LAK run on Ag4Si2SeSTe4 (space group Cm) finished: calculated bandgap energy = 1.0 eV